Computed values

We ran RPBE//rev-vdW-DF2 on the step Ru(acac)2(CO)₂* → Ru(acac)(CO)₂* + acac* on an Ru(101̄5) slab carrying 8.9 preadsorbed H per nm² (1.69 nm² cell, acac: acetylacetonate) (remark: the barrier may be too high, as the path starts above the reactants' lowest state; DFT didn't follow the whole path; the reactant is unbound in this method, so this means little) and found that its Ea from the adsorbed reactant is 1.18 eV.